First-principles data

[r²SCAN+rVV10] AsH₃ adsorbed on a β-Si₃N₄(0001) surface terminated with 6.0 OH nm⁻² and 6.0 NH nm⁻², undissociated, 0.67 molecules/nm² (remark: the surface is metastable, as it has a lower form): shortest nonbonded distance from adsorbate As to surface O = 3.24 Å, largest change in As-H bond length on adsorption = -0.002 Å